DFT results

MoPI (P63mc), free-standing 2D crystal, 4 layers | DFT (r2SCAN) (remark: doubtful) | work function φ: 5.35 eV
CoMnCTe (100) surface (Pmn21), 4.4 Å film | DFT (PBEsol) | work function φ: 4.67 eV
HfSeTe (P3m1), free-standing 2D crystal, 5 layers | PBE+D3(BJ) (remark: doubtful) | work function φ: 4.84 eV
TiPtSi2, (010)-oriented film, about 9 Å thick (on the ordered crystal's own axes), with Ge for the outermost Si | DFT (PBEsol) | work function φ: 4.63 eV
L21 Co2FeAl (110) surface, 8.0 Å film | DFT (PBE) | work function φ: 4.54 eV
B20 RuGe (001) surface, 7.3 Å film | DFT (PBE) | work function φ: 4.61 eV
lithium iron arsenide, (100)-oriented film, about 8 Å thick | DFT (PBEsol) | work function φ: 4.17 eV
Hf4N3 (I4/mmm), (100) surface, 11.2 Å film | DFT (r2SCAN) | work function φ: 2.78 eV
beta-tungsten diphosphide (010) surface, 16.7 Å film | revPBE | work function φ: 4.74 eV
indium(III) antimonide (010) surface (Pmmn), 9.1 Å film | DFT (PBE) | work function φ: 4.45 eV; vs experimental value: InSb (F-43m): work function 4.77 eV (300 K, photoelectric emission)
TiTaGe2Si2 (110) surface (F222), 4.2 Å film | DFT (PBEsol) | work function φ: 4.50 eV
NbIrSi (Pnma), (010) surface, 7.6 Å film | PW91 | work function φ: 4.73 eV
W2Mo (010) surface (Cmmm), 19.1 Å film | DFT (PBE) | work function φ: 4.01 eV
WFeCo2P2 (Pmn21), (100) surface, 7.2 Å film | DFT (PBEsol) | work function φ: 4.89 eV
LaY (11-20) surface (R3m), 5.5 Å film | DFT (r2SCAN) | work function φ: 2.79 eV
fcc titanium (001) surface, 18.3 Å film | revPBE | work function φ: 3.86 eV; vs experimental value: Ti (P63/mmc): work function 4.33 eV (approximate)